First-principles data

VBr3 in C2/m, no. 12
functional: r2SCAN+U+rVV10
remark: the magnetic order is undecided
FM stabilisation energy against the most favourable competing order: 0.0 meV per magnetic atom

NaScCl3 in Fddd, no. 70
functional: r2SCAN meta-GGA
net magnetization: 0.00 Bohr magnetons per atom

CsAgH2 in C2/c
functional: r2SCAN meta-GGA
density: 4.50 g cm⁻³
formation energy with respect to competing phases: 4 meV per atom
cohesive energy of the solid: 2.18 eV/atom

Mg2PtH4 in I4/mmm, no. 139
functional: r2SCANh
enthalpy of formation: -0.40 eV/atom

CsCrP2S7 in C2, no. 5
functional: DFT (PBE)
maximum local moment m_max: 2.60 Bohr magnetons
magnetization: 0.00 T
FM stabilisation energy against the most favourable competing order: -10 meV per magnetic atom

MnBe in P63mc
functional: r2SCAN meta-GGA
atomic volume: 10.6 Å³ per atom

LaIr3Si2 in Imma, no. 74
functional: r2SCAN meta-GGA
enthalpy of formation: -1.03 eV/atom

A-site-ordered perovskite CaCu3Mn4O12
functional: r2SCAN meta-GGA
enthalpy of formation: -1.81 eV/atom

MnP-type NiGe
functional: r2SCAN+rVV10
density: 8.30 g cm⁻³
formation energy with respect to competing phases: -41 meV per atom
cohesive energy of the solid: 4.77 eV/atom
N(EF): 0.28 per eV per atom

Na3MnO4 in Pmn21, no. 31
functional: DFT (PBE)
calculated smallest direct band-gap energy Eg,dir: 1.47 eV

zinc-blende MgO, spin polarisation off
functional: r2SCAN meta-GGA
enthalpy of formation: -2.85 eV/atom
observed: MgO (periclase): formation enthalpy = -143.81 kcal/mol, or -3.1181 eV/atom (single crystal, 298.15 K, macrocrystal)

Cs4EuSi2Te6 in P-31m
functional: DFT (PBE)
atomic volume: 46.2 Å³ per atom

Th3TlN in Pm-3m, no. 221
functional: r2SCAN meta-GGA
enthalpy of formation: -0.75 eV/atom

KFe3O4 in I-42d, no. 122
functional: r2SCAN+U
atomic volume: 19.1 Å³ per atom

As4O6 in I-43m, no. 217
functional: HSE06+D3
enthalpy of formation: -1.12 eV/atom
observed: As4O6 (monoclinic, P21/c): formation enthalpy = -313 kcal/mol (298 K)

La5Cr3Tc3O18 in P1
functional: r2SCAN meta-GGA
net magnetization: 0.00 Bohr magnetons per atom

PbS2O7 in C2/c, no. 15
functional: r2SCANh
calculated smallest direct band-gap energy Eg,dir: 6.09 eV
calculated band gap with SOC: 5.17 eV
density: 3.83 g cm⁻³

Ni(ClO4)2 in R-3, no. 148
functional: spin-polarised G₀W₀@HSE06 (with PBE+U's spin-orbit coupling added)
conduction-band-edge exchange splitting ΔEex (G₀W₀/HSE06 + SOC): 1.76 eV
fundamental gap from one-shot GW on top of HSE06 including spin–orbit effects: 7.61 eV
energy of the lowest unoccupied d state above the CBM (G0W0 on HSE06, with SOC): 0.00 eV

CsK2Au3Bi2 in R-3m
functional: r2SCAN+rVV10
density: 7.94 g cm⁻³
cohesive energy of the solid: 2.83 eV/atom

SnP2O6Cl2 in P-3, no. 147
functional: r2SCAN+rVV10
density: 2.83 g cm⁻³
formation energy with respect to competing phases: 15 meV per atom
cohesive energy of the solid: 4.74 eV/atom

KMnCuAs2 in I-4m2, no. 119
functional: r2SCAN meta-GGA
density: 4.63 g cm⁻³
formation energy with respect to competing phases: 5 meV per atom
cohesive energy of the solid: 3.20 eV/atom
N(EF): 0.32 per eV per atom

RbPt4Sb2 in Cmcm, no. 63
functional: r2SCAN+rVV10
enthalpy of formation: -0.37 eV/atom

TlCrOF2 in P4/mmm, no. 123
functional: r2SCAN meta-GGA
enthalpy of formation: -2.18 eV/atom

NH4PCl4 in C2/m, no. 12
functional: r2SCAN+D4
enthalpy of formation: -0.73 eV/atom